Simulation summary

We ran GGA-PBEsol on Co4PtNi2 in Cm and found that its V/N is 11.3 A^3/atom.

We ran LDA (VWN) on a (0001) film of MgGa2 (about 10 Å thick, with Sn for the outermost Ga) and found that its electronic density of states near the Fermi level (within about 0.2 eV) is 0.410 states/eV per atom.

We ran GGA-PBEsol on the (11-20) facet of Fe3Ga2 in R-3m (slab thickness = 8.1 Å) and found that its electronic density of states near the Fermi level (within about 0.2 eV) is 0.867 states/eV per atom, its electron spin polarization in an energy window around EF is -43.61 % and its largest atomic spin magnetic moment is 2.489 μB.

When the point defect Ge(Sb) in NaBeSb in P63/mmc (1/8 substitution) is calculated with GGA-PBEsol (remark: doubtful), the energy of substitution is 1.12 eV.

We ran GGA-PBEsol on the (001) surface of ZrTiN in C2/m (4.9 Å film) and found that its surface energy per unit area is 2.06 J/m^2.

When the (100) facet of SrCuZn3 in Cmcm (slab thickness = 6.0 Å) is calculated with r²SCAN, the surface energy per unit area is 0.83 J/m^2.

When the point defect Sc(Zr) (next to 4 Mg and 8 Zr) in ordered Mg0.5Zn0.5Zr2 in P4/mmm (1/16 substitution) is calculated with r²SCAN, the energy of substitution is -0.19 eV.

When ordered ScP0.5Sb0.5 in C2/m is calculated with SOGGA11, the electronic density of states near the Fermi level (within about 0.4 eV) is 0.269 states/eV per atom.